Computed values

[HSE06 on r2SCAN geometries] amorphous In-Zn mixed oxide with a molar In-to-Zn ratio of 5:1, O atom (bonded to 4 In at 2.09 to 2.36 Å), melt-quench model no. 1, without defects (remark: such values missed their lab check; a learned potential made the glass): ¹⁷O quadrupole coupling constant (C_Q) = 2.23 MHz
[HSE06 on r2SCAN geometries] a-InGaZnO₄ cooled at a rate of 270 × 10¹² K/s, O atom (bonded to 2 In and 1 Zn; 3.30 Å from the defect) at an O vacancy (charge +2; the missing O was bonded to 1 In and 2 Zn; nearest metals Zn at 1.9 Å, Zn at 2.3 Å, In at 2.4 Å, Zn at 3.3 Å and In at 3.3 Å) (remark: such values missed their lab check; a learned potential made the glass): ¹⁷O quadrupole coupling constant (C_Q) = 5.69 MHz
[HSE06 on r2SCAN geometries] amorphous oxide with a metal composition of In:Ga:Zn = 1:2:1, O atom (bonded to 2 In, 1 Ga and 1 Zn; 3.92 Å from the defect) at interstitial H (charge -1; as H on metal; nearest metals Ga at 1.7 Å, Zn at 1.7 Å, Ga at 2.5 Å, Zn at 2.7 Å and Ga at 3.0 Å) (remark: such values missed their lab check; a learned potential made the glass; usually not the lowest form at this charge; includes a lasting rearrangement of the glass): ¹⁷O quadrupole coupling constant (C_Q) = -1.55 MHz
[r2SCAN] amorphous In-Zn mixed oxide with a molar In-to-Zn ratio of 1:1, O atom (bonded to 2 In and 2 Zn; 2.83 Å from the defect) at an O vacancy holding two H (charge 0; as two H on metals; the missing O was bonded to 2 In and 1 Zn; nearest metals Zn at 1.9 Å, In at 2.0 Å, In at 2.1 Å, In at 3.1 Å and In at 3.4 Å) (remark: such values missed their lab check; a learned potential made the glass; includes a lasting rearrangement of the glass): ¹⁷O quadrupole coupling constant (C_Q) = 2.63 MHz, asymmetry ηQ of the quadrupole coupling tensor = 0.53
[HSE06 on r2SCAN geometries] amorphous Ga2O3, O atom (bonded to 3 Ga; 3.23 Å from the defect) at an O vacancy (charge 0; the missing O was bonded to 3 Ga; nearest metals Ga at 1.5 Å, Ga at 1.6 Å, Ga at 2.2 Å, Ga at 3.4 Å and Ga at 3.5 Å) (remark: such values missed their lab check; a learned potential made the glass): ¹⁷O quadrupole coupling constant (C_Q) = 5.07 MHz
[r2SCAN] amorphous In-Ga mixed oxide with a molar In-to-Ga ratio of 1:5, O atom (bonded to 3 Ga; 3.80 Å from the defect) at interstitial H (charge -1; as H on metal; nearest metals Ga at 1.7 Å, Ga at 1.8 Å, Ga at 2.3 Å, Ga at 2.8 Å and In at 3.3 Å) (remark: such values missed their lab check; a learned potential made the glass; usually not the lowest form at this charge): ¹⁷O quadrupole coupling constant (C_Q) = 5.48 MHz, asymmetry ηQ of the quadrupole coupling tensor = 0.30
[r2SCAN] amorphous oxide with a metal composition of In:Ga:Zn = 1:3:6, O atom (bonded to 2 Ga and 2 Zn at 1.88 to 2.05 Å), melt-quench model no. 4, without defects (remark: such values missed their lab check; a learned potential made the glass): ¹⁷O quadrupole coupling constant (C_Q) = 2.53 MHz, asymmetry ηQ of the quadrupole coupling tensor = 0.69
[HSE06 on r2SCAN geometries] amorphous oxide with a metal composition of In:Ga:Zn = 5:1:6, O atom (bonded to 1 In, 1 Ga and 1 Zn; 2.83 Å from the defect) at an O vacancy holding one H (charge +1; as H on metal; the missing O was bonded to 1 In, 1 Ga and 2 Zn; nearest metals Zn at 1.9 Å, In at 2.0 Å, Ga at 2.9 Å, Zn at 3.5 Å and Zn at 3.6 Å) (remark: such values missed their lab check; a learned potential made the glass; includes a lasting rearrangement of the glass): ¹⁷O quadrupole coupling constant (C_Q) = 3.43 MHz
[r2SCAN] amorphous In-Ga oxide (In:Ga = 1:1), O atom (bonded to 3 In at 2.01 to 2.21 Å), defect-free, quenched sample 4 (remark: such values missed their lab check; a learned potential made the glass): ¹⁷O quadrupole coupling constant (C_Q) = 5.81 MHz, asymmetry ηQ of the quadrupole coupling tensor = 0.68
[LAK on r2SCAN geometries] amorphous In-Ga-Zn oxide (In:Ga:Zn = 1:3:2), O atom (bonded to 1 Ga and 2 Zn; 3.17 Å from the defect) at an O vacancy holding one H (charge -1; as H on metal; the missing O was bonded to 1 In, 1 Ga and 2 Zn; nearest metals Ga at 1.5 Å, Zn at 1.9 Å, Zn at 2.6 Å, In at 2.7 Å and Ga at 3.6 Å) (remark: such values missed their lab check; a learned potential made the glass; it may ionize in a larger cell; metals trap two of the electrons, and in HSE06 such forms are almost never as stable as charge +1): ¹⁷O quadrupole coupling constant (C_Q) = 3.78 MHz
[LAK on r2SCAN geometries] amorphous oxide with a metal composition of In:Ga:Zn = 2:1:3, O atom (bonded to 2 In and 1 Zn; to 3 In and 1 Zn without the defect; 3.04 Å from the defect) at an O vacancy holding one H (charge +1; as H on metal; the missing O was bonded to 1 In and 2 Zn; nearest metals Zn at 2.0 Å, Zn at 2.2 Å, In at 2.5 Å, Zn at 3.0 Å and In at 3.1 Å) (remark: such values missed their lab check; a learned potential made the glass): ¹⁷O quadrupole coupling constant (C_Q) = 5.12 MHz
[r2SCAN] amorphous oxide with a metal composition of In:Ga:Zn = 10:1:1, O atom (bonded to 3 In and 1 Zn; 3.37 Å from the defect) at interstitial H (charge -1; as a hydroxyl; nearest metals In at 2.4 Å, In at 2.5 Å, In at 2.6 Å, In at 2.7 Å and In at 2.9 Å) (remark: such values missed their lab check; a learned potential made the glass; the structure isn't a minimum in HSE06; it may ionize in a larger cell; metals trap two of the electrons, and in HSE06 such forms are almost never as stable as charge +1; includes a lasting rearrangement of the glass): ¹⁷O quadrupole coupling constant (C_Q) = -1.74 MHz, asymmetry ηQ of the quadrupole coupling tensor = 0.33
[LAK on r2SCAN geometries] amorphous In-Ga oxide (In:Ga = 2:1), O atom (bonded to 1 In and 2 Ga; 2.81 Å from the defect) at interstitial H (charge -1; as H on metal; nearest metals In at 1.9 Å, Ga at 2.4 Å, In at 2.6 Å, Ga at 2.9 Å and In at 3.0 Å) (remark: such values missed their lab check; a learned potential made the glass; usually not the lowest form at this charge): ¹⁷O quadrupole coupling constant (C_Q) = -4.32 MHz
[r2SCAN] amorphous In-Ga-Zn oxide (In:Ga:Zn = 2:2:1), O atom (bonded to 2 In and 1 Ga; 3.62 Å from the defect) at interstitial H (charge -1; as a hydroxyl; nearest metals Zn at 2.4 Å, Ga at 2.5 Å, In at 2.5 Å, In at 3.0 Å and Ga at 3.2 Å) (remark: such values missed their lab check; a learned potential made the glass; it may ionize in a larger cell; metals trap two of the electrons, and in HSE06 such forms are almost never as stable as charge +1): ¹⁷O quadrupole coupling constant (C_Q) = 3.52 MHz, asymmetry ηQ of the quadrupole coupling tensor = 0.05
[r2SCAN with semicore states] amorphous oxide with a metal composition of In:Ga:Zn = 4:2:3, O atom (bonded to 1 In and 3 Zn at 2.00 to 2.11 Å), melt-quench model no. 4, without defects (remark: such values missed their lab check; a learned potential made the glass): ¹⁷O quadrupole coupling constant (C_Q) = -3.29 MHz
[HSE06 on r2SCAN geometries] amorphous In-Ga-Zn oxide (In:Ga:Zn = 5:1:3), O atom (bonded to 3 In; 3.19 Å from the defect) at interstitial H (charge +1; as a hydroxyl; nearest metals Zn at 2.4 Å, In at 2.6 Å, Ga at 2.6 Å, In at 2.8 Å and In at 3.1 Å) (remark: such values missed their lab check; a learned potential made the glass): ¹⁷O quadrupole coupling constant (C_Q) = 4.72 MHz
[r2SCAN] amorphous In-Zn mixed oxide with a molar In-to-Zn ratio of 1:3, O atom (bonded to 1 In and 2 Zn; 2.94 Å from the defect) at an O vacancy holding one H (charge -1; as H on metal; the missing O was bonded to 1 In and 3 Zn; nearest metals Zn at 1.5 Å, Zn at 1.7 Å, Zn at 1.8 Å, Zn at 2.6 Å and Zn at 2.9 Å) (remark: such values missed their lab check; a learned potential made the glass; metals trap two of the electrons, and in HSE06 such forms are almost never as stable as charge +1): ¹⁷O quadrupole coupling constant (C_Q) = 5.16 MHz, asymmetry ηQ of the quadrupole coupling tensor = 0.66
[r2SCAN] amorphous In-Ga oxide (In:Ga = 3:1), O atom (bonded to 2 In and 1 Ga; 2.93 Å from the defect) at interstitial H (charge +1; as a hydroxyl; nearest metals Ga at 2.5 Å, In at 2.7 Å, Ga at 2.9 Å, Ga at 3.2 Å and In at 3.2 Å) (remark: such values missed their lab check; a learned potential made the glass): ¹⁷O quadrupole coupling constant (C_Q) = 5.18 MHz, asymmetry ηQ of the quadrupole coupling tensor = 0.58
[r2SCAN] amorphous In-Zn mixed oxide with a molar In-to-Zn ratio of 1:2, O atom (bonded to 3 In and 1 Zn; to 2 In and 1 Zn without the defect; 3.57 Å from the defect) at an O vacancy holding one H (charge -1; as H on metal; the missing O was bonded to 2 In and 2 Zn; nearest metals Zn at 1.9 Å, Zn at 2.0 Å, In at 2.2 Å, In at 2.4 Å and Zn at 3.3 Å) (remark: such values missed their lab check; a learned potential made the glass; it may ionize in a larger cell; metals trap two of the electrons, and in HSE06 such forms are almost never as stable as charge +1): ¹⁷O quadrupole coupling constant (C_Q) = 3.31 MHz, asymmetry ηQ of the quadrupole coupling tensor = 0.19